Computed values

Crystal, Space group, System, Method, Remark, Result
amorphous InGaZnO4, -, "Zn atom (bonded to 4 O; 3.40 Å from the defect) at interstitial H (charge +1; as a hydroxyl; nearest metals Ga at 2.3 Å, Zn at 2.6 Å, In at 2.8 Å, In at 2.9 Å and In at 3.0 Å)", HSE06 on r2SCAN geometries, such values missed their lab check; a learned potential made the glass; includes a lasting rearrangement of the glass, ⁶⁷Zn quadrupole coupling C_Q (eQV_zz/h) 24.4 MHz
fcc Cu, -, W substitutional (W_{Cu}), RPBE, the same calculation in PBEsol missed its lab check, "diagonal component of the isotropic elastic dipole tensor, P_11 = P_22 = P_33 (positive for lattice expansion) 4.0 eV"
N2H4(ads) → NH2NH(ads) + H(ads) on Ru(0001) at a PhEt precoverage of 1.3 nm⁻², -, "1.59 nm² cell, PhEt: ethylbenzene", optB88-vdW//rev-vdW-DF2, the same calculation in rev-vdW-DF2 missed its lab check on clean surfaces' barriers; any barrier to entering the layer is left out, "transition-state level on the energy profile, with the gas-phase reactant as zero -0.42 eV"
"near-interface oxygen vacancy in a-SiO2/a-InGaZnO4, structural model 2", -, "0.5 Å into the amorphous InGaZnO4 from interface 1, total charge +1, reaction: H in the O vacancy → the vacancy + H on a nearby anion", HSE06 + transition-state theory with a kT/h prefactor, one path at one site in one model; not checked against measurements, "log10(k_forward [s⁻¹]), ZPE included, at 125 °C -13.2; log10(k_forward [s⁻¹]), ZPE included, at 400 °C -2.3; base-10 logarithm of the reverse rate constant (s⁻¹) including zero-point energy at 125 °C -4.5; base-10 logarithm of the reverse rate constant (s⁻¹) including zero-point energy at 400 °C 2.8"
sandwich of non-crystalline Al2O3 between TaN(001) slabs (oxygen content raised by 4.8 atoms per nm²), -, O atom (bonded to 4 Al at 1.82 to 1.96 Å; 4.3 Å into the amorphous Al2O3 from the electrode's outer plane) in a stack, r2SCAN ΔSCF, "atoms' shifts narrowly missed their lab check; one small model of the interface; the stack has a lower, rebuilt form; the shift's zero is unsure by a few tenths of an eV", O 1s binding energy shift relative to the average in amorphous Al2O3 at 3 to 5.5 Å from the metal -0.09 eV
Si_Mo defect 4.6 Å below the Mo(100) surface, -, -, rev-vdW-DF2, -, z(Si) − z(top atoms of clean surface) -4.60 Å; Si offset from the lattice site 0.01 Å; minimum Si–Mo interatomic distance 2.71 Å; Bader charge on Si -0.42 e; maximum displacement of the host atoms 0.07 Å
amorphous In-Ga-Zn oxide (In:Ga:Zn = 5:1:3), -, "Ga atom (neighbours O at 1.84, 1.85, 1.85 and 1.90 Å; nearest metal Zn at 2.99 Å), defect-free, quenched sample 4", r2SCAN ΔSCF, not checked against measurements; a learned potential made the glass, Ga 2p core-level binding energy shift relative to the Ga average in the defect-free film -0.09 eV
"NH2/NH-terminated amorphous Si3N4 (4.3 NH2/nm², 4.3 NH/nm²)", -, "HfCl4 adsorbed on a full inhibitor layer of acetic acid (bound by AcOH + NH2* → C2H3O2* + NH3; 4.3 per nm²), 1.16 nm² cell, gas at 10 Pa", transition-state theory on HSE06-D3(BJ)//r2SCAN+rVV10, not checked against measurements; one patch of a glass that a learned potential made; the slab has a lower form; with estimated vibrations, "lg θ_eq for molecular adsorption at 250 °C, with no reactions considered 0.0"
P21/c monoclinic Hf0.5Zr0.5O2 with 6.25% Al and 3.12% Si cation-site substitution and 1.56% compensating O-site vacancies, -, "stress-free, one quasi-random Zr15Hf14Al2SiO63 cell", HSE, not checked against measurements, "shortest pseudocubic lattice parameter 5.123 Å; intermediate pseudocubic lattice parameter 5.127 Å; max(a_pc, b_pc, c_pc) 5.328 Å"
tetragonal Al3Zr, -, D023 structure, RPBE, not checked against measurements, squared Drude plasma frequency (ħω_p)² along a 21.6 eV²; squared Drude plasma frequency (ħω_p)² along c 11.2 eV²
"Si(100)-(2×1), with one H on each dimer atom", -, "(dimethylamino)trimethylsilane adsorbed, 1.18 nm² cell", ωB97M-V//r2SCAN+rVV10, not checked against measurements, molecular adsorption energy (negative if bound) -0.53 eV
the gas-phase reaction [Y(nPr)3]2 → 2 Y(nPr)3, -, -, ωB97M-V//PBE0-D3(BJ), not checked against measurements, "dissociation enthalpy at 298 K 197.8 kJ mol⁻¹; ΔG (298 K, 1 bar) 147 kJ mol⁻¹; ΔG (500 K, 1 bar) 107 kJ mol⁻¹; ΔG (700 K, 1 bar) 67 kJ mol⁻¹"
interstitial C at the metastable form of the coincidence interface of C54 TiSi2(001) with N-terminated wurtzite AlN(000-1), -, "one solute atom per 0.79 nm², matched at 4:9 surface cells, rotated by 0.1°, AlN strained by 2.5% and 1.9%, with a the shortest axis and c the longest", RPBE, "the same calculation in r2SCAN missed its lab check; an idealized interface, with no sites tried inside the AlN; the clean interface may be only metastable; the fracture surfaces are metastable; the conductor would break within itself first", "change in Griffith work of interfacial separation per solute atom (Rice-Wang, negative if embrittling), solute on the TiSi2 fracture surface -0.45 eV"
enol form of acetylacetone adsorbed on the clean MgO(100) surface, -, "coverage 0.71 per nm², intact", r2SCAN+rVV10, "at best metastable, as a reacted form is lower in r2SCAN+rVV10", "E_def,surf 0.09 eV; E_def(adsorbate) 0.03 eV; interaction energy (E_int) of the distorted fragments, adsorbate and surface -1.08 eV; nonlocal dispersion component of E_ads -0.37 eV"
zinc blende AlN with Mg on 4.17% of the cation sites and Sn on 4.17% of the cation sites, -, "stress-free, one quasi-random Al44Mg2Sn2N48 cell", r²SCAN, not checked against measurements, unit-cell dimension a 4.406 Å
reaction N(CH3)2* + N2H4* → HN(CH3)2* + NH2NH* on the N/Ti-terminated TiN(100) surface, -, -, harmonic transition-state theory on optB88-vdW//rev-vdW-DF2, the same calculation in rev-vdW-DF2 missed its lab check on barriers; a lower minimum than the products' lies just after the saddle, "300 °C reverse rate constant per site at unit coverages, log10(k/s⁻¹) 11.0"
N on O's site in amorphous In-Ga-Zn oxide (In:Ga:Zn = 1:3:2), -, "at an O site originally bonded to Ga at 1.84 Å, Zn at 1.88 Å, In at 2.22 Å, Fermi level at the conduction band minimum, against ½N2 and ½O2", r²SCAN, "a learned potential made the glass; not checked against measurements, and a related check on crystals missed; one site in one model", "defect formation energy, q = +1 6.00 eV; defect formation energy, q = -1 3.37 eV"
isolated neutral H–Si atom pair, -, "lowest electronic state found, relative to the separate atoms", scalar-relativistic r2SCAN, not checked against measurements, interaction potential at an internuclear distance of 0.6 Å 34.90 eV; interaction potential at an internuclear distance of 0.7 Å 20.71 eV; interaction potential at an internuclear distance of 0.8 Å 11.53 eV; interaction potential at an internuclear distance of 0.9 Å 5.651 eV; interaction potential at an internuclear distance of 1 Å 1.925 eV; interaction potential at an internuclear distance of 1.1 Å -0.393 eV
gaseous GeF3(OH), -, name: trifluoro(hydroxy)germane, binary-encounter-Bethe (BEB) theory on Hartree-Fock orbitals with an ωB97M-V threshold, not checked against measurements, maximum total electron-impact ionization cross section 6.62 Å²; electron energy at which the ionization cross section peaks 114 eV
glassy SiO2 of low density, -, "one CO2 molecule, at one cell's bottleneck, in a ring of 9 Si and 9 O atoms, centred 2.83 Å from the nearest atom of the undisturbed glass, closest contact C to O 2.89 Å", PBE0-D3(BJ) on r2SCAN+rVV10 geometries, not checked against measurements; the glass is a bond-switching model, "permeation barrier (highest point on the lowest-barrier path through the glass, relative to the free gas) -0.16 eV; overall diffusion barrier along the optimal minimum-energy path (MEP) through the glass, referenced to the lowest-energy site 0.24 eV"
"N-doped amorphous Ga-Zn-O (one N_O, Ga:Zn = 5:1)", -, "charge -1, as a nitride ion, with N bonded to Ga at 1.82 Å, Ga at 1.84 Å, Ga at 1.86 Å", r²SCAN, a learned potential made the glass, "ω_max of the defect (harmonic, host fixed) 800 cm^-1; Bader charge q_Bader of that N -1.64 e"
Al, Fm-3m, "under a constant hydrostatic tension of 2 GPa, in tension along [100], other stresses relaxed, stress and strain counted from the hydrostatic state", r²SCAN, -, tensile Cauchy stress σ at a strain of 15% 9.97 GPa; tensile Cauchy stress σ at a strain of 17.5% 10.8 GPa
"slab model of the orthorhombic Pca21 HfO2 (110) surface (free-standing, 8 cation layers)", -, "polar axis c, with 2 H2O taken up on each face per 36 Å² cell", r2SCAN+rVV10, not checked against measurements; sensitive to the arrangement of H; the k-mesh can miss a band edge, average ionization potential of the two surfaces 6.80 eV; χ (mean of both faces) 1.73 eV; theoretical E_gap (counting any surface states) 5.08 eV
TiO2 in the rutile structure with Sc on 2 of the Ti sites and 1 O site left vacant in 8 formula units, -, "lowest arrangement found, (101) film clamped to the lattice of SnO2, space group P1, the ideal rutile cell's axes, single domain at 0 K and fixed strain", GGA-PBEsol, the same calculation in r2SCAN+rVV10 missed its lab check; undoped rutile TiO2 comes out much too soft, mean static dielectric constant ε_0 65.3; zero-frequency dielectric constant for E ⊥ film plane 44.0; static dielectric tensor component ε_aa 75.2; static dielectric tensor component ε_bb 75.5; total (ionic + electronic) dielectric constant in the c direction 45.1
reaction of adsorbed NH3 with adsorbed F to form adsorbed NH2 and adsorbed HF on the Al-terminated (100) facet of RuAl, -, -, rev-vdW-DF2, not checked against measurements, "energy change of the surface reaction, each species adsorbed on its own 1.53 eV"
CdTe, F-43m, "in shear on (111) along [11-2], other stresses relaxed", r²SCAN, -, true shear stress at a shear strain of 1.4% 0.14 GPa; true shear stress at a shear strain of 3.5% 0.35 GPa; true shear stress at a shear strain of 7% 0.64 GPa; true shear stress at a shear strain of 10.5% 0.90 GPa; true shear stress at a shear strain of 14% 1.11 GPa; true shear stress at a shear strain of 17.5% 1.28 GPa
alpha-Al2O3, R-3c, "vacancy–Cl complex (V_{Al}–Cl_{O}), charge +1, spin 1/2, about C1 symmetry, nucleus: Al with 6 O at 1.80 to 1.98 Å, 1.92 Å from the atom with the most spin", PBEsol on HSE06 geometries, the ground state is unsure; the isotropic part lacks core polarization, a_iso(²⁷Al) -9.49 MHz; axial hyperfine coupling constant b of ²⁷Al with A∥ = a + 2b 0.57 MHz
free-standing (001) nanosheet of β-Ga2O3 (C2/m) containing 6 layers of cations, -, "indexed on a 12.2 × 3.0 × 5.8 Å cell, 2×1 cell, with 1 × (3 O replaced by 2 N) on each face per 37 Å² cell", r2SCAN+rVV10, not checked against measurements, "surface energy per unit area (mean of both faces, relative to the crystal and free NH3 and H2O at 0 K) 3.27 J/m²; energy relative to the bulk β (C2/m) phase and free NH3 and H2O at 0 K 633.1 meV per cation; reaction energy ΔE of the bare slab with NH3, giving off H2O, per 3 O removed and 2 N incorporated (ΔE < 0 favourable) 3.250 eV; magnitude of the vacuum potential step across the slab 0.00 eV; change in ionization potential relative to the bare film (from the bulk VBM, averaged over both surfaces) -1.35 eV"
"hydroxylated monoclinic ZrO2(-111), with 4.5 bridging OH per nm²", -, "etch step *Zr + *OH + HF(g) + HF(g) → *Zr-F + HF(g) + H2O(g) (HF turning OH into H2O, with a second HF as the proton's relay), 1.33 nm² cell", RPBE//r2SCAN+rVV10, not checked against measurements, "ΔE_co-ads of the two molecules prior to reaction (negative means binding) -0.77 eV; E_rxn, isolated reactants to isolated products -0.70 eV; ΔE_rxn (separated reactants → adsorbed products, before desorption) -1.75 eV; combined desorption energy of the two gas-phase products 1.05 eV"
triply charged cation [In(C4H13N3)(H2O)3]³⁺ in water, -, "distorted octahedral, singlet, ligand bound by 3 amine N; ligand, in any protonation state: diethylenetriamine", B3LYP-D4/C-PCM with no outer waters, -, largest harmonic wavenumber 3800 cm^-1
"SiO2-capped RuSi(110) in the CsCl structure, thin cap generated by melt-quench", -, "layer of 37 atoms per nm², mean of 2 samples, 96 Å² surface cell", r2SCAN + Boltzmann transport, this method missed its lab check on pure metals; a learned potential made the layer; a wider cell would probably scatter more, "diffusivity of surface scattering, 1 - p (0 if perfectly specular) 0.529; resistivity increase due to surface scattering times film thickness, per surface, for thick films, averaged over the direction of current flow 17.36 μΩ cm nm; Δρ·d per surface, thick-film limit, I ∥ [001] 14.46 μΩ cm nm; Δρ·d per surface, thick-film limit, I ∥ [1-10] 20.36 μΩ cm nm"
anatase TiO2 with 2 Sc for Ti and 1 W for Ti in 16 formula units, -, "lowest arrangement found, stress-free, space group P-4m2, the ideal anatase cell's axes a ≤ b", PBEsol on r2SCAN+rVV10 geometries, not checked against measurements; functionals give different space groups, a-axis Born effective charge averaged over the Ti atoms 6.46 e; average Born effective charge of Ti along the b axis 6.46 e; average Born effective charge of Ti along the c axis 5.46 e; a-axis Born effective charge averaged over the Sc atoms 4.64 e; average Born effective charge of Sc along the b axis 4.64 e; average Born effective charge of Sc along the c axis 4.36 e